CCSD(T)//PBE0-D3(BJ) run on gas-phase reaction [InMe2(OMe)]2 → 2 InMe2(OMe) (remark: not checked against measurements) finished: Δ_dissH(298 K) = 212.2 kJ/mol
ωB97M-V//PBE0-D3(BJ) run on gas-phase reaction Al2(C2H5)6 → 2 Al(C2H5)3 (remark: not checked against measurements) finished: enthalpy change of dissociation at 298 K = 95.9 kJ/mol
ωB97M-V//PBE0-D3(BJ) run on the gas-phase reaction [Ge(NMe2)2]2 → 2 Ge(NMe2)2 (remark: not checked against measurements) finished: Δ_dissH(298 K) = 85.1 kJ/mol, G(products) − G(reactants) at 298 K and 1 bar = 24 kJ/mol, G(products) − G(reactants) at 500 K and 1 bar = -17 kJ/mol, G(products) − G(reactants) at 700 K and 1 bar = -58 kJ/mol
ωB97M-V//PBE0-D3(BJ) run on the gas-phase reaction Zr2I8 → 2 ZrI4 (remark: not checked against measurements) finished: enthalpy change of dissociation at 298 K = 37.3 kJ/mol
PBE0-D3(BJ) run on gas-phase reaction [SnBr2]2 → 2 SnBr2 finished: Δ_dissH(298 K) = 109.5 kJ/mol, reaction entropy ΔSr (298 K, 1 bar) = 174 J/(mol K)
ωB97M(2)//PBE0-D3(BJ) run on gas-phase reaction [ZrH4]2 → 2 ZrH4 (remark: not checked against measurements) finished: Δ_dissH(298 K) = 183.8 kJ/mol
ωB97M-V//PBE0-D3(BJ) run on gas-phase reaction [Zn(NH2)2]2 → 2 Zn(NH2)2 (remark: not checked against measurements) finished: Δ_dissH(298 K) = 137.5 kJ/mol, G(products) − G(reactants) at 298 K and 1 bar = 84 kJ/mol, G(products) − G(reactants) at 500 K and 1 bar = 46 kJ/mol, G(products) − G(reactants) at 700 K and 1 bar = 9 kJ/mol
r2SCAN-D4//PBE0-D3(BJ) run on gas-phase reaction [ZnCl(OEt)]2 → 2 ZnCl(OEt) (remark: not checked against measurements) finished: Δ_dissH(298 K) = 183.2 kJ/mol
r2SCAN-D4//PBE0-D3(BJ) run on gas-phase reaction [BCl3]2 → 2 BCl3 (remark: not checked against measurements; the dimer is a loose pair) finished: Δ_dissH(298 K) = 7.3 kJ/mol
ωB97M(2)//PBE0-D3(BJ) run on gas-phase reaction [AlI3]2 → 2 AlI3 finished: Δ_dissH(298 K) = 101.2 kJ/mol
r2SCAN-D4//PBE0-D3(BJ) run on gas-phase reaction [Ti(iPr)4]2 → 2 Ti(iPr)4 (remark: not checked against measurements; the dimer is a loose pair) finished: Δ_dissH(298 K) = 18.8 kJ/mol
ωB97M(2)//PBE0-D3(BJ) run on the gas-phase reaction [Pb(OiPr)2]2 → 2 Pb(OiPr)2 (remark: not checked against measurements) finished: Δ_dissH(298 K) = 179.9 kJ/mol